Compound, Space group, Case, Theory, Remark, Result
orthorhombic Ga₂PdY(010), "Cmcm, orthorhombic", 15.0 Å film, r²SCAN+D3(BJ), -, N(E) within ~0.2 eV of EF 0.442 states/eV per atom
tetragonal Ga₂MgSrZn(100), "I4̄m2, tetragonal", 8.7 Å film, optB88-vdW, doubtful: it includes the strain energy of another functional's geometry, surface energy 1.08 J m⁻²
hexagonal As₂Ba₃BiNa₃, "P6̄2m, hexagonal", -, GGA-PBEsol, -, lowest Γ-point phonon frequency excluding acoustic modes (imaginary reported as negative) 57.22 cm-1
monoclinic I₅La₂(110), "P2₁/m, monoclinic", 7.7 Å film, GGA-PBEsol, -, ionization potential 4.44 eV
rhombohedral zinc orthovanadate (Zn₃V₂O₈), "R3̄m, rhombohedral", -, GGA-PBEsol, -, average electron effective mass 3.76 m₀
InGa2Al3As6, R3, "P substituting for As (site 2 of 4), 1 in 24", rev-vdW-DF2, doubtful: it includes the strain energy of another functional's geometry, substitutional energy -0.24 eV
monoclinic CoFeNi₃, "Cm, monoclinic", -, r²SCAN, -, E_f -0.06 eV per atom
V3Ni2, I4/mmm, "(110) surface, 7.0 Å film", rMS-RPBEl, -, N(E) within ~0.2 eV of EF 1.426 states/eV per atom
tetragonal N₂NaTa(110), "I4̄2d, tetragonal", 7.5 Å film, TASK, -, ionization potential 3.56 eV
tetragonal Ca₄NSb₂(100), "I4/mmm, tetragonal", 9.5 Å film, r²SCAN, -, surface energy 0.81 J m⁻²
triclinic iron dititanate (FeTi₂O₅), "P1̄, triclinic", -, CAM-B3LYP, doubtful, computed largest energy gap near the Fermi level 4.865 eV
monoclinic FHf₁₈N₁₁Zr₆, "Cm, monoclinic", -, r²SCAN, -, unit cell dimension a 11.84 Å; b-axis lattice constant 9.730 Å; unit-cell parameter c 11.23 Å